(010) InSb2Se surface (P-1), 20.9 Å thick layer
functional: DFT-HSE06
ionization energy: 5.1 eV

(110) ordered Sn0.75Ge0.25Se surface (P2/c), 10.5 Å thick layer
functional: DFT-HSE06
ionization energy: 4.3 eV

(110) Pb3Se2Te surface (P2/m), 11.4 Å thick layer
functional: mBEEF
ionization energy: 4.9 eV

(010) CdAg2SiS3Se surface (Cm), 15.7 Å thick layer
functional: DFT-r2SCAN
ionization energy: 6.1 eV

YAgS2 (P3m1), (11-20) surface, 8.0 Å film
functional: DFT-HSE06
ionization energy: 5.8 eV

(010) SnZrSr2O6 surface (P21/c), 5.8 Å thick layer
functional: r²SCAN+D3(BJ)-ATM
ionization energy: 5.3 eV

(010) BiGaSr surface (Pnma), 9.7 Å thick layer
functional: DFT-HSE06
ionization energy: 3.8 eV

(010) ordered K0.4Li0.6Br surface (C2/m), 8.4 Å thick layer
functional: r²SCAN+D4
ionization energy: 6.5 eV

ordered InSe0.75S0.25, two-dimensional (2D) nanosheet
functional: DFT-r2SCAN
remark: doubtful
ionization energy: 6.3 eV

(0001) hexagonal LaBr3 surface, 20.0 Å thick layer
functional: DFT-r2SCAN
ionization energy: 6.8 eV

(11-20) Th2N2Se surface (P-3m1), 8.0 Å thick layer
functional: DFT-HSE06
ionization energy: 4.5 eV

SnTeS4 (P2/m), two-dimensional (2D) nanosheet, 4-layer
functional: r²SCAN+D3(BJ)
ionization energy: 6.1 eV

Cs2BaI4 (C2/m), (100) surface, 13.4 Å film
functional: DFT-PBEsol
ionization energy: 5.5 eV

Sn2HfF8, Ga substituting for Sn in a sheet, 1 in 8
functional: DFT-PBEsol
remark: doubtful
ionization energy: 5.0 eV

(101) HfO2 surface (P42/nmc), 14.6 Å thick layer
functional: TASK
ionization energy: 6.9 eV

(110) NbCa2N3 surface (C2/c), 10.8 Å thick layer
functional: DFT (LDA)
ionization energy: 2.2 eV

(11-20) AgNa4I5 surface (R-3m), 6.7 Å thick layer
functional: DFT-PBEsol
ionization energy: 4.8 eV

CdI2-type VBr2 (P-3m1), sheet, 2 layers
functional: DFT (LDA)
remark: not the ground state
ionization energy: 4.6 eV

Rb2P2MnS6 (P21/c), (010) surface, 6.1 Å film
functional: GAM
ionization energy: 4.4 eV

(100) KP surface (P212121), 6.0 Å thick layer
functional: DFT-PBEsol
ionization energy: 2.7 eV

(110) Cs2GeBr6 surface (Fm-3m), 11.3 Å thick layer
functional: DFT-HSE06
ionization energy: 7.1 eV

(010) AlGa3Sc2N6 surface (Cmmm), 19.2 Å thick layer
functional: DFT-HSE06
ionization energy: 4.3 eV

(110) cubic BAs surface (F-43m), 22.0 Å thick layer
functional: DFT (LDA)
ionization energy: 5.3 eV

Sn2HfS3Se3 (R3), two-dimensional (2D) nanosheet, 3-layer
functional: r²SCAN+D3(BJ)
remark: doubtful
ionization energy: 6.1 eV